Computed values

Cu(CH3C(O)CHC(CH2)O)(acac) adsorbed on Al/Cu-terminated η2-CuAl(001) (axes b < c < a) (acac: acetylacetonate) was studied in rev-vdW-DF2, where its longest Cu-O bond length within the adsorbate equals 2.19 Å.